Computed values

r²SCAN+rVV10 predicts that CdBaCl$_{4}$ (space group #125) has a K$_{0}$ of 34 GPa. r²SCAN+rVV10 gives Sn$_{2}$Na$_{6}$Se$_{7}$ (space group #15) a K$_{0}$ of 23 GPa.